Compound  Space group  System  Theory  Remark  Formation energy relative to the most stable Cl site in the extreme Ti-rich limit, where a native defect has zero formation energy [eV]  Formation energy relative to the most stable Cl site in the extreme Si-rich limit, where a native defect has zero formation energy [eV]  Formation energy relative to the most stable Cl site, at the midpoint of the chemical potential range [eV]
titanium disilicide (TiSi2)  Fddd, orthorhombic  single additional Cl atom, on the Si sublattice, displacing the host Si, axes ordered a < b < c  PBEsol  not checked against measurements; a lower pair with a displaced host atom isn't counted; may not be converged with the cell's size  3.43  1.77  2.55